DFT results

Crystal, Symmetry, Case, Theory, Remark, Result
Hf on S's site in free-standing monolayer 2H-MoS2, -, -, hybrid DFT (HSE06), such values missed their lab check, transition level above valence band (+1/0) 0.39 eV; transition level below conduction band (+1/0) 1.83 eV; transition level relative to the vacuum level (+1/0) -5.99 eV; transition level above valence band (0/-1) 2.46 eV; transition level below conduction band (0/-1) -0.24 eV; transition level relative to the vacuum level (0/-1) -3.92 eV
"3-atom Ni cluster on CH3-terminated Si(111), with one CH3 per top-layer Si atom", -, "lowest form found, unreacted with the surface", DFT (PBEsol), the same calculation in r2SCAN+rVV10 missed its lab check; an atom lies within the surface; may include a change of the surface itself; a cluster fell apart in this method; the flat form isn't level, binding energy per atom against isolated adatoms (positive if bound) 0.17 eV; energy to detach one atom as an isolated adatom 1.92 eV; energy per atom relative to the bulk metal 0.33 eV; binding energy per atom against free atoms (positive if bound) 5.13 eV
CH3CHCHC adsorbed on Al-terminated Al3Ti(110), -, -, optB88-vdW//rev-vdW-DF2, the same calculation in rev-vdW-DF2 missed its lab check, formation energy (against CH4(g) and H2(g)) 3.75 eV
HfO2, Pca21, "Ti on Hf's site next to a vacancy of Hf, in its lowest form at each charge", hybrid DFT (HSE06), not checked against measurements, "change in formation energy at a hydrostatic volume change of -1.5% (charge -2, Fermi level at the valence band top) 43 meV; change in formation energy at a hydrostatic volume change of +1.5% (charge -2, Fermi level at the valence band top) -75 meV; change in formation energy at -2% biaxial strain in the (001) plane (charge -2, Fermi level at the valence band top) -346 meV; change in formation energy at +2% biaxial strain in the (001) plane (charge -2, Fermi level at the valence band top) 5 meV; change in formation energy at -1% strain under uniaxial stress along [100] (charge -2, Fermi level at the valence band top) -107 meV; change in formation energy at +1% strain under uniaxial stress along [100] (charge -2, Fermi level at the valence band top) 81 meV"
CHC* → CH* + C* on the Si-terminated C49-TiSi2(021) surface (a < c < b), -, -, r2SCAN+rVV10//rev-vdW-DF2, not checked against measurements, reaction energy (each species adsorbed separately) -0.90 eV
the CsCl-type NiAl(110) / one sheet of 2H-TaS2 / CsCl-type NiAl(110) junction, -, "listed from the bottom up, matched at 4:5:4 surface cells, strained by up to 1.4%, each crystal's close-packed rows turned from the last one's by 25° then 25°, taking the sheet's zigzag rows", r2SCAN+rVV10, an idealized interface, interlayer spacing (between the 2H-TaS2 and the upper NiAl) 2.27 Å; shortest S-Al distance (between the 2H-TaS2 and the upper NiAl) 2.51 Å; shortest S-Ni distance (between the 2H-TaS2 and the upper NiAl) 2.23 Å; shortest Ta-Al distance (between the 2H-TaS2 and the upper NiAl) 3.80 Å
rock-salt magnesium oxide, -, "Ti–vacancy pair moving on the Mg sublattice, path: the lowest for long-range travel, charge 0", hybrid DFT (HSE06), not checked against measurements, migration barrier 3.09 eV; migration volume (positive if pressure raises the barrier) 8.6 Å³; slope of the migration barrier with tensile biaxial strain in the (001) plane (minimum over orientations) -159 meV/%; slope of the migration barrier with tensile biaxial strain in the (001) plane (maximum over orientations) -105 meV/%; slope of the migration barrier with tensile strain under uniaxial stress along [110] (minimum over orientations) -159 meV/%; slope of the migration barrier with tensile strain under uniaxial stress along [110] (maximum over orientations) 7 meV/%
wurtzite gallium nitride, "P6_3mc, no. 186", "pair made of a substitutional Sn impurity at the Ga site and a N vacancy, charge 0, atom: Ga with 3 N at 1.95 to 2.07 Å, 1.8 Å from the defect", HSE06 ΔSCF on r2SCAN geometries, "such values missed their lab check, which had only other elements", core-level Ga 2p binding-energy shift (relative to the perfect crystal) -0.40 eV
intermediate in the aqueous cleavage of the Si-H bond of SiH(SiH3)2-H (a cluster model of silicon) by water (helped by F⁻), -, "3 further explicit waters, etchant at 1 mol/L, associative path; at this point: adduct", ωB97M-V/SMD//B3LYP-D4, -, Si-H Wiberg bond order (bond to the leaving group) 0.72; intrinsic atomic orbital charge on the central Si 0.40 e; intrinsic atomic orbital charge on the leaving H -0.29 e; Si-O Wiberg bond order (new bond) 0.35
gas-phase negative ion formation via e⁻ + AlOCl → AlCl + O⁻, -, -, B2GP-PLYP-D3(BJ)//ωB97X-D3(BJ), not checked against measurements, thermochemical threshold energy at 0 K 3.00 eV
adlayer of vtms on Al-terminated θ-CuAl2(001), -, "1.83 nm² cell, vtms: vinyltrimethylsilane, SiC5H12", rev-vdW-DF2, -, mean Bader charge per adsorbate (2.2 per nm²) -1.39 e; work function (2.7 per nm²) 3.92 eV
the reaction HCOOH* + Cl* → HCOO* + HCl* on Ni(111), -, -, rev-vdW-DF2, "this method missed its lab check; only an estimate, as no saddle converged", activation barrier from the separately adsorbed reactants 1.05 eV
TlCu2Te2 (thallium copper telluride), "I4/mmm, no. 139", r2SCAN structure, hybrid DFT (HSE06), -, ballistic conductance per area (across the (001) plane) 0.119 ×10¹⁵ S/m²; ballistic conductance per area (across the (100) plane) 0.350 ×10¹⁵ S/m²; ballistic conductance per area (across the (110) plane) 0.365 ×10¹⁵ S/m²; ballistic conductance per area (across the (101) plane) 0.340 ×10¹⁵ S/m²; ballistic conductance per area (across the (111) plane) 0.361 ×10¹⁵ S/m²
β-ZrF4(100), -, "reaction Zr* + 4 F* → Zr vacancy + ZrF4(g) at a top Zr atom (originally bonded to 6 F), 1.54 nm² cell", ωB97M-V//r2SCAN+rVV10, not checked against measurements, desorption energy of the etch product 3.49 eV
bare Mo(110), -, "full inhibitor layer of thiophene (bound by thiophene → C4H4S*), 1.54 nm² cell, 2.6 molecules per nm²", r2SCAN+rVV10, this method missed its lab check on layers' densities and losses; a denser layer of further products may form, mean reaction energy per molecule -4.40 eV; reaction energy of putting back the most weakly held molecule -4.37 eV
gas-phase reaction Al(CH3CH(CH3)O)(CH3)2 + Si(NH2)4 → Al(NHSi(NH2)3)(CH3)2 + CH3CH(CH3)OH, -, second reactant: a molecular model of an amino group; surface modeled: silicon nitride, ωB97M-V//ωB97X-D3(BJ), "not checked against measurements; the new group bends back onto the metal, which a surface may not allow", reaction enthalpy at 298 K -11.1 kJ/mol; Gibbs energy of reaction at 100 °C and 1 bar -8.5 kJ/mol; Gibbs energy of reaction at 200 °C and 1 bar -8.5 kJ/mol; Gibbs energy of reaction at 300 °C and 1 bar -8.6 kJ/mol; Gibbs energy of reaction at 400 °C and 1 bar -8.7 kJ/mol